formula	functional	remark	result
a-BC:H (44 at.% B, 10 at.% C and 46 at.% H, mass density 1.953 g cm⁻³)	DFT-r2SCAN	a learned potential made the glass	static dielectric constant 8.01
amorphous C50Si50 at 2.720 g/cm³	r2SCAN with HSE06's shift	a learned potential made the glass; this method failed a lab check: refractive index	refractive index at 633 nm 2.900
a-Al22.7Zr11Lu4.2O62.2	r2SCAN with HSE06's shift	a learned potential made the glass	calculated Tauc gap 5.41 eV; refractive index at 633 nm 1.875
a-Al24.8Mg6.9B5.7Ti3.3O59.3	r2SCAN+rVV10	a learned potential made the glass	density 3.065 g/cm³; Young's modulus 128 GPa; mean coordination of the cations 4.49; mean bond length 1.816 Å; formation energy -3.09 eV/atom
a-Si28.5Al5.8O65.7	r2SCAN+rVV10	a learned potential made the glass	density 2.295 g/cm³; Young's modulus 70.7 GPa; mean coordination of the cations 4.00; mean bond length 1.639 Å; formation energy -2.97 eV/atom
a-Si25.8Y5.9Al3.1O65.2	DFT-r2SCAN	a learned potential made the glass	static dielectric constant 6.03
a-Hf18.5Ba15.4Ti4.6O61.5	DFT-r2SCAN	a learned potential made the glass	static dielectric constant 15.7
a-Si31Mg3.4O65.5	DFT-r2SCAN	a learned potential made the glass	formation energy -2.891 eV/atom
a-Si17.9Al9.5B9.1O63.6	r2SCAN with HSE06's shift	a learned potential made the glass	calculated Tauc gap 6.92 eV; refractive index at 633 nm 1.506
a-Hf15.7Al9.1Zr7.7Ti2.4O65.2	DFT-r2SCAN	a learned potential made the glass	static dielectric constant 19.9
a-Ta16.8Si7.6Al7.3O68.3	r2SCAN with HSE06's shift	a learned potential made the glass	calculated Tauc gap 4.94 eV; refractive index at 633 nm 1.877
a-Zr25.5Al9.4O65.1	r2SCAN with HSE06's shift	a learned potential made the glass	calculated Tauc gap 5.17 eV; refractive index at 633 nm 2.078
a-Si21.2Al15.8Ca4.6O34.5N24	r2SCAN with HSE06's shift	a learned potential made the glass	calculated Tauc gap 5.27 eV; refractive index at 633 nm 1.793
a-Zr22.5Sr14.3La6.5O32.4N24.4	r2SCAN+rVV10	a learned potential made the glass	density 5.163 g/cm³; Young's modulus 87.7 GPa; mean coordination of the cations 5.62; mean bond length 2.353 Å; formation energy -2.60 eV/atom
a-Si31.3B8.8O27.5N32.3	r2SCAN with HSE06's shift	a learned potential made the glass	calculated Tauc gap 4.59 eV; refractive index at 633 nm 1.744
a-GeTe (atomic ratio Ge:Te = 48:52)	r2SCAN+rVV10	a learned potential made the glass	density 5.561 g/cm³; Young's modulus 30.9 GPa; mean coordination 2.97; mean bond length 2.712 Å; formation energy 0.0615 eV/atom
a-Ti12Nb11Al10.3O66.8	r2SCAN+rVV10	a learned potential made the glass	density 3.873 g/cm³; Young's modulus 98.6 GPa; mean coordination of the cations 5.21; mean bond length 1.903 Å; formation energy -3.09 eV/atom
amorphous Ga48In28Sn24 oxide	DFT-r2SCAN	a learned potential made the glass	static dielectric constant 14.1
a-Sn13.3In12.9Zr6.3Zn4.4O63	r2SCAN with HSE06's shift	a learned potential made the glass	refractive index at 633 nm 2.076
a-GaGeAsTeSe (atomic ratio Ga:Ge:As:Te:Se = 14:18:27:33.6:7.4)	r2SCAN+D3	a learned potential made the glass	formation energy -0.0606 eV/atom
a-GeTeSe (atomic ratio Ge:Te:Se = 38:39:23)	DFT-r2SCAN	a learned potential made the glass	static dielectric constant 18.7
a-GeTeSe (atomic ratio Ge:Te:Se = 37:29:34)	r2SCAN with HSE06's shift	a learned potential made the glass	refractive index at 1550 nm 3.295
a-Si27.9Al4.5B2.1O65.6	r2SCAN+rVV10	a learned potential made the glass	density 2.214 g/cm³; Young's modulus 64.9 GPa; mean coordination of the cations 3.94; mean bond length 1.621 Å; formation energy -2.96 eV/atom
amorphous Y37La36Hf27 oxide	DFT-r2SCAN	a learned potential made the glass	static dielectric constant 22.2
amorphous As26Ge20P14Te40	r2SCAN+rVV10	a learned potential made the glass	density 4.988 g/cm³; Young's modulus 26.2 GPa; mean coordination 2.86; mean bond length 2.549 Å; formation energy 0.102 eV/atom
a-SiTe (atomic ratio Si:Te = 45:55)	DFT-r2SCAN	a learned potential made the glass	static dielectric constant 11.0
amorphous Hf80Si11Al9 oxynitride with 50% N	r2SCAN+rVV10	a learned potential made the glass	density 8.940 g/cm³; Young's modulus 165 GPa; mean coordination of the cations 5.61; mean bond length 2.086 Å; formation energy -2.56 eV/atom
amorphous Hf58Zr30Al12 oxynitride with 43% N	DFT-r2SCAN	a learned potential made the glass	static dielectric constant 23.8
a-Sn25W4.6Zn3.3O67.1	DFT-r2SCAN	a learned potential made the glass	static dielectric constant 14.1
a-Hf18.8Y10.5Lu3.6Al3.3O63.8	r2SCAN+rVV10	a learned potential made the glass	density 7.916 g/cm³; Young's modulus 143 GPa; mean coordination of the cations 6.29; mean bond length 2.164 Å; formation energy -3.74 eV/atom
a-In16Mg12Sn12O60	r2SCAN+rVV10	a learned potential made the glass	density 5.959 g/cm³; Young's modulus 124 GPa; mean coordination of the cations 5.47; mean bond length 2.100 Å; formation energy -2.05 eV/atom
a-Si31.9Ca7.5O39.4N21.2	r2SCAN+rVV10	a learned potential made the glass	density 2.654 g/cm³; Young's modulus 108 GPa; mean coordination of the cations 4.34; mean bond length 1.875 Å; formation energy -2.33 eV/atom